Simulation summary

Fr2TlCuBr6 (#225) by r²SCAN+rVV10 => unscreened plasma frequency 1.60 eV, RMS Fermi velocity 3.00 ×10⁵ m/s, ρ_0λ product 66.1 ×10⁻¹⁶ Ω m²
Ag5Au4Ge (P4/mmm) by r²SCAN => computed band-gap energy 0.0 eV
Tl2FeSnF6 (#59) by HSE => maximum magnitude of the atomic-sphere moment μ(Fe) 3.45 μB
Sr2Ca3Sb3 (#193) by r²SCAN+rVV10 => site-projected magnetic moment of Ca 0.06 μB
Ti2Mn4Ga3 (#12) by r²SCAN => average atomic basin volume of titanium from Bader analysis 11.4 Å³, average atomic basin volume of manganese from Bader analysis 14.7 Å³, average atomic basin volume of gallium from Bader analysis 17.7 Å³
C13H13FO4S (P-1) by r²SCAN+rVV10 => per-atom electron population of the occupied S(3p) states 2.8, VBM-referenced center of mass of the occupied S 3p partial DOS -4.87 eV, per-atom electron population of the occupied F(2p) states 5.3, VBM-referenced center of mass of the occupied F 2p partial DOS -5.83 eV
Zr2Fe3Ge (#194) by r²SCAN => log-log slope of magnetic moment versus volume 1.71, K 134 GPa
Rb2LaScS4 (#10) by r²SCAN+rVV10 => size of the Sc NMR quadrupolar coupling C_Q 7.16 MHz, highest pure quadrupole resonance frequency of scandium 1.48 MHz